Calculated properties

Formula  Space group  Theory  Result
monoclinic Mg(ClO$_3$)$_2$·2H$_2$O  No. 14  r2SCAN+rVV10  unsigned quadrupole coupling constant (QCC) of Cl 59.6 MHz; Cl NQR frequency ν$_{NQR}$ (highest line) 29.8 MHz
triclinic Al$_3$Zn$_2$Ag$_3$  No. 2  r2SCAN meta-GGA  number of electrons in occupied 4d states per Ag atom 9.8; Ag 4d-band center vs. E$_F$ (occupied states) -5.82 eV; number of electrons in occupied 3d states per Zn atom 10; Zn 3d-band center vs. E$_F$ (occupied states) -7.97 eV; number of electrons in occupied 3p states per Al atom 2.7; Al 3p-band center vs. E$_F$ (occupied states) -4.11 eV
Ce2NiB10  Pbam  r2SCAN meta-GGA  average imaginary part of the interband relative permittivity (800–2500 nm) 27
triclinic C$_{15}$H$_{12}$N$_{10}$O$_2$  No. 2  r2SCAN+rVV10  number of electrons in occupied 2p states per C atom 2.5; mean energy of the filled carbon 2p states measured from the valence band edge -5.41 eV; number of electrons in occupied 1s states per H atom 0.6; mean energy of the filled hydrogen 1s states measured from the valence band edge -6.17 eV; number of electrons in occupied 2p states per O atom 4.8; mean energy of the filled oxygen 2p states measured from the valence band edge -3.43 eV